DFT results

- arsenic diffusion along the Σ5 (210)[001] symmetric tilt grain boundary in fcc rhodium: DFT (r2SCAN) (remark: this method missed its lab check) energy of the substitutional As above the most stable state of As there 0.00 eV, energy of the pair of substitutional As and a vacancy on Rh sites above the most stable state of As there 1.16 eV, energy of the As interstitial or interstitialcy above the most stable state of As there 0.57 eV